Calculated properties

crystal & space group & case & method & volume [Å³ per atom] \\
\hline
Hf$_{2}$Ta$_{2}$NbC$_{5}$ & R$\bar{3}$m & ε$_{biax}$ = -1% in the (0001) plane & PBEsol & 11.3 \\